α-cristobalite SiO2(101) with 4.9 single silanols per nm², surface O atom (bonded to Si, and to Ga of the adsorbate; 0.3 Å below the adsorbate-free surface's top heavy atom) beside the adsorbed product of the step O-Ga(NMe2)2* + H → O-Ga(NMe2)* + HNMe2 (earlier: Ga(NMe2)3 monomer binds at O-H and loses NMe2 as HNMe2), coverage 0.61 per nm² / r²SCAN+rVV10 (remark: the product may have lower forms) / bond length d(O-Si) 1.59 Å / r(O_surf–Ga_ads) 1.82 Å
(2×1)-reconstructed Si(100) surface with one Si–NH₂ and one Si–H per dimer, all Si–NH₂ on the same side of the row, O atom (bonded to 2 Si of the surface) of reacted N2O (split into N2 (with no bond to the surface) and O (on Si)), at a coverage of 0.85/nm² / r²SCAN+rVV10 (remark: other products may be lower) / oxygen–silicon bond distance to the surface 1.66 Å / height h above the top non-H atom of the adsorbate-free slab -1.0 Å